I4/mmm Y2BiO2(103) on P42/mnm IrO2(110) by r2SCAN+rVV10 → interfacial work of separation 2.35 J m⁻², shortest nearest-neighbour distance across the interface 2.04 Å, interfacial contact potential -2.15 eV
MoB2(10-14) (R-3m) on a BaTiO3(11-20) (R3m) substrate by r2SCAN+rVV10 (remark: this method failed a lab check: work of separation) → interfacial work of separation 1.30 J m⁻²